Formula; Symmetry; System; Method; Result
Heusler AlCo2Nb; -; -0.8% (001) biaxial strain; PBEsol; lowest zone-centre optic mode frequency (negative when imaginary) 209.8 cm-1
Hf2MoTiN2; Amm2; -; PBEsol; lowest zone-centre optic mode frequency (negative when imaginary) -35.77 cm-1
BiBr6Li2Na; R3; -; PET-OMat-S (machine-learned potential); "Hill shear modulus 7.93 GPa; Young's modulus (Voigt–Reuss–Hill average) 20.73 GPa; elastic tensor component C11 30.69 GPa; elastic tensor component C12 13.01 GPa; elastic tensor component C13 10.72 GPa; elastic tensor component C33 30.75 GPa"
Ag2I4Mg; P-42m; -; PBEsol; K0 16 GPa